DFT results

r2SCAN run on ZnIn3PTe2Se2 (P1) finished: hole conductivity effective mass (directional harmonic mean) = 0.239 m0, highest Γ-point phonon frequency of the simulation cell = 322.9 cm⁻¹, ΔH_mix relative to ZnIn3PTe4 (P1) and ZnIn3PSe4 (P1) = 7.261 meV/atom
GFN1-xTB (tight binding) run on SnGeSi (#12), biaxially strained by -1.6% in the (100) plane finished: lowest zone-centre optic mode frequency (negative when imaginary) = 45.48 cm⁻¹
PET-OMat-S (machine-learned potential) run on Ca5NbO6 (#12), uniaxially strained by +2.4% along [100] (remark: without LO-TO splitting) finished: maximum zone-center phonon frequency (no LO-TO splitting) = 425 cm⁻¹
r2SCAN+D4 run on AlGa3O4 (#5) finished: volume = 13 Å3/atom